compound  system  theory  ⁶⁷Zn quadrupolar coupling constant C_Q [MHz]  quadrupolar asymmetry parameter η_Q  spin-up minus spin-down electron count in the atom's Voronoi cell [electrons]  N_s↑ − N_s↓ in the atom's PAW sphere [electrons]  p-projected spin magnetization within the atom's PAW sphere [electrons]  d-orbital spin population in the atom's PAW sphere [electrons]
B4 ZnO  Cu_Zn-Mg_Zn associate, charge +1, spin 1, about C1 symmetry, nucleus: Zn with 4 O at 1.95 to 2.04 Å, 3.29 Å from the atom with the most spin  HSE  11.5  0.26  0.003  -0.002  -0.001  0.007